{"formula": "PbRbSbBr4Cl2", "sg": "C2", "xc": "DFT (r2SCAN)", "remark": "doubtful", "hole mass (harmonic mean over directions) [m_e]": 3.112}
{"formula": "Ba4SeS3I4", "sg": "C2", "xc": "DFT (r2SCAN)", "hole mass (harmonic mean over directions) [m_e]": 1.471, "highest zone-centre vibration of the computed cell [cm⁻¹]": 484.6, "energy of mixing from BaSI and BaSeI in the C2/m structure [meV/atom]": 4.516}
{"formula": "CaBaOS", "sg": "P63mc", "xc": "hybrid DFT (HSE06)", "remark": "doubtful", "hole mass (harmonic mean over directions) [m_e]": 2.631}
{"formula": "CdSc2S4", "sg": "P-42m", "xc": "N12", "hole mass (harmonic mean over directions) [m_e]": 1.603, "shear modulus (Hill average) [GPa]": 11.70, "Young's modulus (Hill average) [GPa]": 30.94, "elastic constant C11 [GPa]": 40.10, "elastic constant C12 [GPa]": 27.66}
{"formula": "CaBaAsBr", "sg": "R-3m", "xc": "DFT (LDA)", "hole mass (harmonic mean over directions) [m_e]": 3.579}
{"formula": "PtTiS2Se2", "sg": "C2/m", "xc": "r2SCAN+rVV10", "remark": "doubtful: the gap is so narrow that the bands may be inverted", "hole mass (harmonic mean over directions) [m_e]": 0.199}
{"formula": "InGa2Al2Sb5", "sg": "I-4m2", "xc": "DFT-PBEsol", "remark": "doubtful: the gap is so narrow that the bands may be inverted", "hole mass (harmonic mean over directions) [m_e]": 0.066}
{"formula": "H2As2ZrO6", "sg": "P-3", "xc": "r2SCAN+D3(BJ)", "hole mass (harmonic mean over directions) [m_e]": 1.185, "highest zone-centre vibration of the computed cell [cm⁻¹]": 2332}